| Crystal | Case | Functional | Remark | a$_{iso}$(¹¹⁵In) [MHz] | Smallest-magnitude principal value of the ¹¹⁵In hyperfine tensor [MHz] | A$_{mid}$(¹¹⁵In) (hyperfine principal value of intermediate magnitude) [MHz] | Principal ¹¹⁵In hyperfine coupling constant of greatest magnitude [MHz] |
|---|---|---|---|---|---|---|---|
| a-InGaZnO$_{4}$ model prepared by cooling at 3 K/ps | In atom (neighbours O at 2.03, 2.11 and 2.18 Å; H at 1.77 Å; nearest metal In at 3.06 Å; 1.77 Å from the defect) at an O vacancy holding one H (charge 0; as H on metal; the missing O was bonded to 3 In; nearest metals In at 2.1 Å, In at 2.1 Å, In at 2.2 Å, Zn at 2.9 Å and Ga at 3.5 Å) | HSE06 on r2SCAN geometries | not checked against measurements; a learned potential made the glass; it may ionize in a larger cell; this method's Ga and In couplings were 30 to 70% too small in two measured radicals; the isotropic part lacks core polarization; this form is never the stable one in HSE06 | 468 | 429 | 432 | 542 |